DFT results

α-ThSiO4, (110) surface plane, 10.1 Å film by HSE06 → E_vac − E_CBM 2.27 eV
Na6ZnSn2 [C2/m, #12], (010) surface plane, 5.5 Å film by r2SCAN → surface formation energy 0.33 J m⁻²
YCu [Pm-3m, #221], (110) surface plane, 9.8 Å film by PBE → surface formation energy 1.05 J m⁻²
CaMn5S6 [C2/m, #12] by PBE (remark: not the ground state) → total magnetic moment per atom 1.99 μB per atom
MgZnO2 [P3m1], neutral Mg vacancy, under -1% of biaxial strain in the (0001) plane, 36-atom cell, from the pure elements by WC (remark: doubtful: it includes the strain energy of another functional's geometry) → energy of formation 8.80 eV
WZr3S2Se6 [P3m1, #156], neutral Va_Se defect (site 3 of 6), 36-atom cell, from the pure elements by SevenNet-0 (machine-learned potential) (remark: doubtful: it includes the strain energy of another functional's geometry) → energy of formation 2.00 eV
TaNb3AsP3 [Cm, #8], (010) surface plane, 6.7 Å film by r2SCAN → density of states within about 0.2 eV of the Fermi energy 0.535 states/eV per atom
Mo2S3Te [P2_1/m, #11], atomically thin sheet, 2 layers by PET-MAD-S 1.6+D3(BJ) (machine-learned potential) → energy of cleavage 0.49 J m⁻²
fcc Ni, (111) surface plane, 10.2 Å film by PET-OMat-S (machine-learned potential) → surface formation energy 2.04 J m⁻²; vs observed: Ni (Fm-3m): mean surface energy 1.82 J/m²
Pb2SeS [P4/mmm, #123], (110) surface plane, 12.2 Å film by LDA → E_vac − E_VBM 4.77 eV
SnS2, neutral Sn_S defect in a sheet, 36-atom cell by PBEsol → cell spin magnetic moment 2 μ_B, largest local magnetic moment (spin contribution) 0.229 μ_B
WMoS4 [Cm, #8], atomically thin sheet, 2 layers by r²SCAN+D3(BJ) → energy of cleavage 0.47 J m⁻²